With DFT (r2SCAN), we obtain for HfPaNa2Se4 (P2/m) a ΔE_f of -1.47 eV atom⁻¹.

With r²SCAN+rVV10, we obtain for C7H8AuBrN2 (P-1) a ΔE_f of 0.06 eV atom⁻¹.